{"compound": "benitoite-type BaSi4O9", "method": "r²SCAN", "hole self-trapping energy [eV]": 0.70, "depth of the self-trapped hole's level [eV]": 1.96, "depth of the level of a hole self-trapped on O [eV]": 1.96}
{"compound": "orthorhombic sodium tantalum oxide", "space_group": "Pnma", "method": "r²SCAN", "hole self-trapping energy [eV]": 0.58, "depth of the self-trapped hole's level [eV]": 1.81}